Q: What does HSE06@PBE give for a nanosheet of 3R-MoS2 (3L) (remark: doubtful)?
A: The electron affinity (EA) is 3.87 eV.
As measured, MoS2 (P63/mmc) has an electron affinity of 4 eV.

Q: What does r²SCAN give for a (010)-oriented surface of AlInGa4P4As2 in Cm, monoclinic (11.9 Å thick layer)?
A: The electron affinity (EA) is 4.35 eV.